According to optB86b-vdW, orthorhombic Sn8NiCo (space group C222) has a formation energy per atom of -0.13 eV per atom.
According to WC, trigonal HgCd2SeTe2 (space group P3m1) has a formation energy per atom of -0.31 eV per atom.
According to DFT (LDA), HfMoN2 (space group P-6m2) (remark: doubtful: it includes the strain energy of another functional's geometry) has a formation energy per atom of -1.27 eV per atom.
According to DFT (r2SCAN), trigonal TaMoS2Se2 (space group P3m1) (remark: doubtful: it includes the strain energy of another functional's geometry) has a formation energy per atom of -0.94 eV per atom.
At the DFT (r2SCAN) level, K2OsCl3Br3 (space group Fmm2) (remark: doubtful: it includes the strain energy of another functional's geometry) shows a formation energy per atom of -1.28 eV per atom.
According to PET-MAD-S 1.6 (machine-learned potential), BN (space group F-43m) (remark: doubtful: it includes the strain energy of another functional's geometry) has a formation energy per atom of -1.36 eV per atom. Measurements on it find a formation enthalpy of -266.8 kJ/mol (cubic (c-BN), 298 K, fluorine combustion calorimetry).
According to PET-OMat-S (machine-learned potential), tetragonal AgYTe2 (space group P-42_1m) has a formation energy per atom of -0.94 eV per atom.
At the PBE+U level, Eu5ZrSn4O15 (space group R-3m) shows a formation energy per atom of -2.78 eV per atom.
According to DFT (PBEsol), tetragonal AgPtTi2 (space group P4/mmm) has a formation energy per atom of -0.43 eV per atom.
According to DFT (PBE), monoclinic NiZrHfP (space group Pm) has a formation energy per atom of -1.00 eV per atom.
According to DFT (r2SCAN), hexagonal SbVS4 (space group P-6m2) (spins ferromagnetic) (remark: doubtful: it includes the strain energy of another functional's geometry) has a formation energy per atom of -0.38 eV per atom.
At the PET-MAD-S 1.6 (machine-learned potential) level, orthorhombic Ti5HfSi6 (space group Pmmm) shows a formation energy per atom of -0.50 eV per atom.